zinc(II) selenide(010) slab (#59), 12.3 Å thick film | HSE06 | calculated band gap: 2.71 eV [expt.: bulk ZnSe (F-43m): band gap = 2.69 eV (direct)]
La2MnRh4Ge3 (P-4m2), neutral La vacancy, 30-atom cell | r2SCAN (remark: not the ground state) | density of states within about 0.4 eV of the Fermi level: 0.529 states/eV per atom | spin polarisation near the Fermi level: -6.71 % | net spin moment of the cell: 12.37 μB | largest spin moment on one atom: 4.035 μB
GdLuTi4Ir4 (Cmmm) | PBEsol | mean distance from Lu to its 16 nearest neighbours: 3.303 Å
AlScLa2O6 (#146) | DSH | calculated widest gap near the Fermi level: 6.784 eV | calculated gap between filled and empty levels: 6.784 eV
SnO (P212121) | r²SCAN+D3(BJ)-ATM | calculated smallest direct gap: 0.785 eV [expt.: SnO (P4/nmm): smallest direct gap = 2.5 eV]
Bi2Au3KRb2 (#166), Te on the Bi site (TeBi), 1 in every 8 substituted | HSE06 | calculated widest gap near the Fermi level: 0.726 eV | calculated gap between filled and empty levels: 0.000 eV
Ga4La9(101) slab (#87), 9.3 Å thick film | optB88-vdW (remark: doubtful: it includes the strain energy of another functional's geometry) | surface energy: 0.94 J/m²
Ge (P43212), W substituting for Ge (site 1 of 2), 1 in 48 | r2SCAN | net spin moment of the cell: 2 μB | largest spin moment on one atom: 1.308 μB
NbSe2IBr (P-1), sheet, 4 layers | r²SCAN+rVV10 | cleavage energy: 0.26 J/m²
CoPt2Ni3 (P-3m1), (10-10) surface, 6.8 Å film | HSE12s (remark: doubtful: the run may have ended in a false, metastable or unconverged electronic or spin state) | largest spin moment on one atom: 2.602 μB
AlAu (#62) | r2SCAN (remark: doubtful: the k-mesh, or the interpolation on it, may be too coarse) | lattice constant a: 6.224 Å | lattice constant b: 3.540 Å | lattice constant c: 6.254 Å
SrCa8Pd6 (R-3), (11-20) surface, 8.6 Å film | r2SCAN | work function: 2.92 eV